Simulation summary

We ran HSE06 on TlMgScI2Br4 in No. 5 and found that its calculated min. direct gap is 3.939 eV.
We ran WC on the copper zirconium sulfide Cu4ZrS4 in No. 121 and found that its calculated min. direct gap is 1.572 eV.